1. AlB2N3 (Imm2), (100) surface, 4.1 Å film: LAK E_vac − E_CBM 3.93 eV
2. Mg2AsCl(11-20) slab (R3m), film 4.4 angstroms in thickness: HSE E_vac − E_CBM 3.42 eV